Calculated properties

crystal  system  method  remark  ¹⁷O quadrupole coupling constant (C_Q) [MHz]
a-GaZnO (Ga:Zn = 2:1)  O atom (bonded to 1 Ga and 2 Zn; 3.01 Å from the defect) at an O vacancy with one H 2.0 Å away (charge -1; as H on metal; the missing O was bonded to 2 Ga and 2 Zn; the metals nearest to the vacant site are Ga at 1.5 Å, Zn at 1.6 Å, Ga at 2.0 Å, Zn at 2.7 Å and Zn at 2.8 Å)  LAK on r2SCAN geometries  such values missed their lab check; a learned potential made the glass; metals trap two of the electrons  5.41